## CdTe (space group P42/mnm), +2.25% shear strain between [001] and [110]
r2SCAN meta-GGA results
directional harmonic mean hole mass ⟨1/m_h*⟩⁻¹: 0.290 mₑ
energy relative to the unstrained structure: 0.602 meV per atom
shearing stress (τ): 0.234 GPa
expt.: unstrained CdTe (F-43m): hole mass 0.72 m_e

## rhombohedral TaLaMg2O6 (space group R-3), uniaxial ε_[11-20] = +3%, ε_⊥ = 0
AM05 results
remark: doubtful
directional harmonic mean hole mass ⟨1/m_h*⟩⁻¹: 2.580 mₑ

## tetragonal TiZnCu2S4 (space group I-4)
DFT (PBEsol) results
remark: doubtful
directional harmonic mean hole mass ⟨1/m_h*⟩⁻¹: 1.093 mₑ

## monoclinic AuSrO2 (space group C2/m), -0.5% strain applied along the [010] axis
MS-B86bl results
remark: doubtful
directional harmonic mean hole mass ⟨1/m_h*⟩⁻¹: 1.534 mₑ